Simulation summary

CrMn<sub>6</sub>Ge<sub>6</sub> in P6/mmm | r2SCAN | Cr 3d electron count per atom (filled states): 4.9 | Cr 3d-band center vs. E<sub>F</sub> (occupied states): -2.13 eV | Mn 3d electron count per atom (filled states): 5.9 | Mn 3d-band center vs. E<sub>F</sub> (occupied states): -2.34 eV | Ge 4s electron count per atom (filled states): 1.5 | Ge 4s-band center vs. E<sub>F</sub> (occupied states): -9.16 eV
Gd<sub>6</sub>C<sub>3</sub>Cl<sub>5</sub> in C2/m | r2SCAN | Cl 3p electron count per atom (filled states): 5.4 | Cl 3p-band center vs. E<sub>F</sub> (occupied states): -5.58 eV
TaNb<sub>12</sub>Pt<sub>3</sub> in Pmmm | r2SCAN | Ta 5d electron count per atom (filled states): 3.9 | Ta 5d-band center vs. E<sub>F</sub> (occupied states): -1.90 eV | Nb 4d electron count per atom (filled states): 4.2 | Nb 4d-band center vs. E<sub>F</sub> (occupied states): -2.16 eV | Pt 5d electron count per atom (filled states): 8.7 | Pt 5d-band center vs. E<sub>F</sub> (occupied states): -4.31 eV
IrGe<sub>4</sub> in P3<sub>1</sub>21 | r2SCAN | Ir 5d electron count per atom (filled states): 8.0 | Ir 5d-band center vs. E<sub>F</sub> (occupied states): -3.55 eV | Ge 4s electron count per atom (filled states): 1.5 | Ge 4s-band center vs. E<sub>F</sub> (occupied states): -8.37 eV | Ge 4p electron count per atom (filled states): 2.5 | Ge 4p-band center vs. E<sub>F</sub> (occupied states): -4.03 eV
hexagonal barium aluminate in P6<sub>3</sub> | r2SCAN | Ba 5p electron count per atom (filled states): 5.9 | occupied Ba 5p band center relative to the valence band maximum: -10.31 eV | Al 3p electron count per atom (filled states): 0.7 | occupied Al 3p band center relative to the valence band maximum: -2.81 eV | O 2p electron count per atom (filled states): 5.3 | occupied O 2p band center relative to the valence band maximum: -1.78 eV
Y<sub>2</sub>PdCu<sub>3</sub>Ge<sub>4</sub> in P-4m2 | r2SCAN | Ge 4s electron count per atom (filled states): 1.4 | Ge 4s-band center vs. E<sub>F</sub> (occupied states): -8.99 eV | Ge 4p electron count per atom (filled states): 3.1 | Ge 4p-band center vs. E<sub>F</sub> (occupied states): -3.50 eV
K<sub>2</sub>SnCl<sub>4</sub>F<sub>2</sub> in C2/m | r2SCAN+rVV10 | Cl 3p electron count per atom (filled states): 5.5 | occupied Cl 3p band center relative to the valence band maximum: -1.32 eV | F 2p electron count per atom (filled states): 5.6 | occupied F 2p band center relative to the valence band maximum: -2.76 eV
La<sub>10</sub>Tc<sub>2</sub>Br<sub>15</sub> in P-1 | r2SCAN+rVV10 | La 5d electron count per atom (filled states): 1.9 | occupied La 5d band center relative to the valence band maximum: -3.07 eV | La 4f electron count per atom (filled states): 0.2 | occupied La 4f band center relative to the valence band maximum: -2.53 eV | Tc 4d electron count per atom (filled states): 6.2 | occupied Tc 4d band center relative to the valence band maximum: -2.04 eV
YAgGa2 in Pnma | r2SCAN | Y 4d electron count per atom (filled states): 2.2 | Y 4d-band center vs. E<sub>F</sub> (occupied states): -2.91 eV | Ag 4d electron count per atom (filled states): 9.7 | Ag 4d-band center vs. E<sub>F</sub> (occupied states): -5.72 eV | Ga 4s electron count per atom (filled states): 1.1 | Ga 4s-band center vs. E<sub>F</sub> (occupied states): -7.21 eV
Rb<sub>2</sub>ScPuSe<sub>4</sub> in P2/m | r2SCAN+rVV10 | Rb 4p electron count per atom (filled states): 6.0 | occupied Rb 4p band center relative to the valence band maximum: -11.79 eV | Sc 3d electron count per atom (filled states): 1.5 | Pu 6d electron count per atom (filled states): 2.1 | Pu 5f electron count per atom (filled states): 5.3 | occupied Pu 5f band center relative to the valence band maximum: -0.87 eV
TiAuZn<sub>4</sub> in P6/mmm | r2SCAN | Ti 3d electron count per atom (filled states): 3.4 | Ti 3d-band center vs. E<sub>F</sub> (occupied states): -1.65 eV | Au 5d electron count per atom (filled states): 9.7 | Au 5d-band center vs. E<sub>F</sub> (occupied states): -5.20 eV | Zn 3d electron count per atom (filled states): 10 | Zn 3d-band center vs. E<sub>F</sub> (occupied states): -7.81 eV
Y<sub>2</sub>TiNbSi<sub>2</sub> in P-4m2 | r2SCAN | Y 4d electron count per atom (filled states): 2.1 | Y 4d-band center vs. E<sub>F</sub> (occupied states): -1.75 eV | Ti 3d electron count per atom (filled states): 2.8 | Ti 3d-band center vs. E<sub>F</sub> (occupied states): -1.25 eV | Nb 4d electron count per atom (filled states): 4.4 | Nb 4d-band center vs. E<sub>F</sub> (occupied states): -1.63 eV